When the step SiCl* + H* → HCl* + Si* on the (110) facet of W is calculated with RPBE//rev-vdW-DF2 (remark: not checked against measurements), the reaction energy E_rxn, non-interacting separate adsorbates is 1.85 eV. When the reaction [C4H7O]* + Hf(NMe2)4 → NMe2* + [C4H7O]Hf(NMe2)3* (Hf(NMe2)4 = tetrakis(dimethylamido)hafnium) at a full inhibitor layer of butanal (bound by butanal → C4H7O* + H*; 3.8 per nm²), less one molecule per cell, on clean TiSi2(001) with the C54 structure (1.57 nm² cell, gas at 10 Pa) is calculated with transition-state theory on rev-vdW-DF2//r2SCAN+rVV10 (remark: not checked against measurements; an unconfirmed saddle; the slab has a lower form; with estimated vibrations), the log10 of the rate constant from the adsorbed state in s⁻¹ at 250 °C is -3.9.